a 3-atom Pt cluster on θ-TaN(0001), with a full layer of NH in the places of the next N (lowest form found, unreacted with the surface) was studied in GGA-PBEsol (remark: the same calculation in r2SCAN+rVV10 missed its lab check; rests on an intact structure that is metastable against reacting with the surface; the program warned about an electronic state; an idealized termination), where its per-atom atomization energy of the supported cluster, to free atoms and the bare surface equals 3.67 eV.
the post-reactive complex for NbF5 + In(CH3)3 → Nb(CH3)F4 + In(CH3)2F (ligand exchange, gas phase) (singlet) was studied in ωB97M-V//ωB97X-D3(BJ) (remark: not checked against measurements), where its ΔH_298 with respect to the isolated reactants equals -105.5 kJ/mol.
Within r2SCAN with semicore states, an O atom (bonded to 1 In and 3 Zn at 1.97 to 2.09 Å) in amorphous In-Zn oxide (In:Zn = 5:1) (defect-free, quenched sample 3) (remark: such values missed their lab check; a learned potential made the glass; the sign means little, as η is near 1) is found to have a C_Q(¹⁷O) of -2.72 MHz.
Within r2SCAN with HSE06 band edges + a polaron self-interaction correction, Cu on Al's site in InAl3As4 [P-43m] (an ordered alloy, with the pure elements as reservoirs) (remark: not checked against measurements) is found to have a formation energy with the Fermi level at midgap of 2.11 eV and a most stable charge state with the Fermi level at midgap of -1 e.